{"compound": "Cu", "space_group": "Fm3̄m", "system": "substitutional Cl-Cl pair on Cu sites, supercell, N_sites = 108", "method": "PBEsol on rescaled r²SCAN geometries", "remark": "not checked against measurements; the two sharing one site, which wasn't tried, may be lower; the interaction reaches far, so further shells and periodic images may matter; only an order of magnitude, with no vibrational entropy", "log10 of the equilibrium pairing constant (the pairs' concentration over the product of the lone atoms', all per host atom, in dilute solution at 100 °C)": 8.3, "log10 of the equilibrium pairing constant (the pairs' concentration over the product of the lone atoms', all per host atom, in dilute solution at 400 °C)": 4.9}
{"compound": "Al", "space_group": "Fm-3m", "system": "N-S pair (interstitial N and S off-centre on a vacant Al site), 108-site supercell", "method": "DFT-r2SCAN", "remark": "not checked against measurements; may include binding to the vacancy beside S; only an order of magnitude, with no vibrational entropy", "log10 of the equilibrium pairing constant (the pairs' concentration over the product of the lone atoms', all per host atom, in dilute solution at 100 °C)": 6.6, "log10 of the equilibrium pairing constant (the pairs' concentration over the product of the lone atoms', all per host atom, in dilute solution at 400 °C)": 3.7}
{"compound": "Ir", "space_group": "Fm3̄m", "system": "complex of substitutional Ti_Ir with off-centre O_Ir, supercell, N_sites = 108", "method": "RPBE on rescaled r²SCAN geometries", "remark": "not checked against measurements; may include binding to the vacancy beside O; the interaction reaches far, so further shells and periodic images may matter; only an order of magnitude, with no vibrational entropy", "log10 of the equilibrium pairing constant (the pairs' concentration over the product of the lone atoms', all per host atom, in dilute solution at 100 °C)": 11.0, "log10 of the equilibrium pairing constant (the pairs' concentration over the product of the lone atoms', all per host atom, in dilute solution at 400 °C)": 6.3}